DFT results

Q: What does rev-vdW-DF2 give for the band of the O-H stretch of weakly hydrogen-bonded OH bonded to Hf and Si (one mode per cell) at the reacting site after the step O-HfBr3* + H2S → O-HfBr2(SH)* + HBr (earlier: HfBr4 binds at O-H and loses Br as HBr) on OH-terminated α-cristobalite SiO2(101) with 4.9 single Si-OH groups per nm² (cell area 1.6 nm²) (remark: such values missed their lab check in r2SCAN+rVV10; the product may have lower forms)?
A: The band position (harmonic approximation) is 3452 1/cm.